Computed values

Task: estimate the LAK result for La substituting for Hf in a TiN(001)/monoclinic HfO2(010)/TiN(001) stack (10.6 Å from the electrode's outer plane at interface 1, in the monoclinic HfO2, at a site bonded to 7 O, 9.4×10¹³ per cm²) (remark: one site in one model).
Answer: charge state at the electrode's Fermi level -1 e, number of Bader electrons that the electrode gains from the defect -0.45 and Bader charge of the La atom 2.16 e

Q: What does LAK give for an O vacancy in an W(110)/monoclinic HfO2(010)/W(110) stack (8.8 Å from the electrode's outer plane at interface 2, in the monoclinic HfO2, at a site bonded to 3 Hf, 9.4×10¹³ per cm²) (remark: one site in one model; another charge is nearly as low)?
A: The charge state at the electrode's Fermi level is 0.00 e and the number of Bader electrons that the electrode gains from the defect is 0.00.

Q: What does hybrid DFT (HSE06) give for Ti on Zr's site in a stack of monoclinic ZrO2(010) between TiN(001) electrodes with 5.5 more O per nm² (10.7 Å from the electrode's outer plane at interface 1, in the monoclinic ZrO2, at a site bonded to 7 O, 9.2×10¹³ per cm²) (remark: one site in one model)?
A: The charge state at the electrode's Fermi level is 0.00 e, the number of Bader electrons that the electrode gains from the defect is -0.02, the length of the Ti atom's shortest bond, to O is 1.84 Å and the Bader charge of the Ti atom is 2.43 e.

Q: What does hybrid DFT (HSE06) give for a V_O in an m-HfO2(010) stack with Mo(110) electrodes on both sides and 5.6 excess O/nm² (4.7 Å from the electrode's outer plane at interface 2, in the monoclinic HfO2, at a site bonded to 3 Hf, 9.4×10¹³ per cm²) (remark: one site in one model)?
A: The charge state at the electrode's Fermi level is 1 e, the number of Bader electrons that the electrode gains from the defect is 0.40 and the shortest distance across the vacancy, Hf-Hf is 3.42 Å.